Simulation summary

LuZrCu2Ga2 (P-6m2) | PBEsol | volume: 16.8 Å³ per atom
ordered Sn0.5Ge0.5As (I-42d) | r2SCAN (remark: doubtful: it relaxed to a cell whose proportions differ from the given one's by over 8%) | volume: 25.6 Å³ per atom